First-principles data

crystal & functional & remark & result \\
\hline
amorphous Hf47Al25Zr16Ta12 oxide & r2SCAN with HSE06's shift & a learned potential made the glass & theoretical Tauc bandgap Eg 5.039 eV; optical constant n at 633 nm 2.029 \\
glassy Ta22.5Ti4.7Nb2O70.8 & r2SCAN+rVV10 & a learned potential made the glass & Cahill-Pohl lower limit to the thermal conductivity at 300 K 0.81 W m⁻¹ K⁻¹; Cahill minimum lattice thermal conductivity κ_min at high temperature 0.88 W m⁻¹ K⁻¹; longitudinal sound speed cL 4.28 km s⁻¹; transverse sound velocity vt 2.37 km s⁻¹ \\